Computed values

crystal; space group; functional; 400–700 nm absorption cross section per volume of a sphere in water in the small-particle limit [μm²/μm³]; 700–1350 nm absorption cross section per volume of a sphere in water in the small-particle limit [μm²/μm³]
Ba2AgAu3Zn4; P-4m2, #115; r²SCAN; 21; 4.9
Li9Ge4; Cmcm; r²SCAN; 17; 13
Hf3NbN; Pm-3m, #221; r²SCAN; 15; 4.6
Ba2Au3Sn4Bi; P-4m2; r²SCAN; 16; 5.0
ScRhCuSn; F-43m, #216; r²SCAN; 16; 6.6
La2Ge2Bi; P4/mbm, #127; r2SCAN+rVV10; 14; 5.7
Sc5Mg2RuIr2; P4/mbm, #127; r²SCAN; 17; 5.3
TaFe4; I4/m, #87; r²SCAN; 11; 5.1
Pd3Se2; Cmcm; r²SCAN; 25; 4.1
Mo3IrB3; Cmcm, #63; r²SCAN; 12; 3.2
Pt3GeBi5; P31m, #157; r2SCAN+rVV10; 11; 3.8
Ta2CuAu; Pmm2; r²SCAN; 10; 4.5
SrNiGe; Pnma; r²SCAN; 26; 8.1
BaInGa; P4/nmm, #129; r²SCAN; 13; 2.8
SrRh6B4; P6/mmm, #191; r²SCAN; 22; 6.0
TbMgNi; Cmcm, #63; r²SCAN; 18; 4.4
V2NiCu; P4/mmm; r²SCAN; 11; 4.7
GdSiI; P-3m1; r2SCAN+rVV10; 22; 9.2
Mg4Zn3Ga; R-3m, #166; r²SCAN; 9.5; 0.84
Sr2NiIrGe2; Ibam, #72; r2SCAN+rVV10; 25; 7.8
Sr2CaGeN; P4/mmm, #123; r2SCAN+rVV10; 9.3; 16
La2Cu4Sn3Ge; P-4m2, #115; r²SCAN; 16; 7.0
Ti2Nb3Mo2; C2/m, #12; r²SCAN; 12; 3.7
CaNi4Zn; P-6m2, #187; r²SCAN; 20; 4.3